Computed values

When Rb3Au3Cl8 (No. 15) is calculated with r2SCAN with spin–orbit coupling, the valence-band spin-splitting energy is 0.00 meV, the k-linear spin-splitting coefficient of the valence band is 0.00 eV Å, the energy separation of the spin-split conduction bands is 0.00 meV and the conduction-band spin-splitting coefficient α is 0.00 eV Å.

When CaInGa6 (No. 25) is calculated with DFT (r2SCAN), the width of the photon-energy range with hyperbolic dispersion is 0.00 eV and the average imaginary part of the interband relative permittivity (800–2500 nm) is 80.

We ran r2SCAN+rVV10 on Ba2SrPd4Bi3 (P-4m2) and found that its partial DOS of Ba 5d states at E_F per eV and Ba atom is 0.44, its partial DOS of Sr 4d states at E_F per eV and Sr atom is 0.22, its partial DOS of Pd 4d states at E_F per eV and Pd atom is 0.29, its partial DOS of Bi 6s states at E_F per eV and Bi atom is 0.040 and its partial DOS of Bi 6p states at E_F per eV and Bi atom is 0.56.

When Sc4CoRu2In (No. 166) is calculated with DFT (r2SCAN), the absolute value of eQV_zz/h at the ruthenium nucleus is 10.6 MHz, the highest Ru NQR frequency is 3.02 MHz, the In-site V_zz is -1.26 ×10²¹ V/m², the asymmetry parameter η of the In EFG tensor is 0.34, the absolute value of eQV_zz/h at the indium nucleus is 23.6 MHz and the highest In NQR frequency is 3.89 MHz.

When C12H11ClN2O8 (No. 15) is calculated with r2SCAN+rVV10, the calculated lowest direct bandgap is 3.49 eV.

When Sc5Mg2Cu2Ag (P4/mbm) is calculated with DFT (r2SCAN), the reflectance at 450 nm is 48 %, the reflectance at 550 nm is 52 %, the reflectance at 633 nm is 54 % and the reflectance at 650 nm is 54 %.

When SrCo4In6 (No. 42) is calculated with DFT (r2SCAN), the DOS at the Fermi level is 0.15 per eV per atom.

When Hg-1223 (Hg1223) is calculated with hybrid DFT (HSE06), the calculated VBM–CBM gap is 1.4 eV.

We ran DFT (r2SCAN) on YBC (No. 12) and found that its average Y Bader charge is 1.89 e, its average B Bader charge is 0.54 e and its average C Bader charge is -2.44 e.

We ran r2SCAN+rVV10 on CsCaDyCl6 (No. 149) and found that its density of states effective mass for electrons is 7.3 mₑ, its conduction-band effective DOS at room temperature is 4.9e+20 cm⁻³, its CB1–CB2 separation is 0.00 eV, its effective mass of holes is 7.2 mₑ, its m*_DOS,h is 15 mₑ and its valence band effective density of states N_v at room temperature is 1.4e+21 cm⁻³.

We ran DFT (r2SCAN) on SrAg4Zn2 (I4/mmm) (remark: metallic, and in good metals electrons carry most of the heat) and found that its K/G is 3.68, its v_l is 3.52 km/s, its shear sound velocity is 1.57 km/s, its Debye sound velocity v_D is 1.77 km/s, its Debye temperature is 197 K and its glass limit of κ_lat is 0.52 W/(m·K).

We ran DFT (r2SCAN) on Mn4Al13Si4 (No. 216) and found that its partial DOS of Mn 3d states at E_F per eV and Mn atom is 0.60, its partial DOS of Al 3p states at E_F per eV and Al atom is 0.11 and its partial DOS of Si 3p states at E_F per eV and Si atom is 0.093.

When BiSn2Te3 (Immm) is calculated with r2SCAN+rVV10, the elastic stiffness constant C44 is 1.9 GPa, the elastic stiffness constant C55 is 44.1 GPa and the elastic stiffness constant C66 is 2.0 GPa.

When In3VO7 (No. 63) is calculated with DFT (r2SCAN), the average Bader volume per In atom is 12.3 Å3, the average Bader volume per V atom is 6.0 Å3 and the average Bader volume per O atom is 12.7 Å3.

We ran DFT (r2SCAN) on NbFeB (No. 189) and found that its Fe–B nearest-neighbor distance is 2.16 Å and its Nb–B nearest-neighbor distance is 2.42 Å.

When Mo3AlB4 (No. 47) is calculated with DFT (r2SCAN), the K_0 is 273 GPa.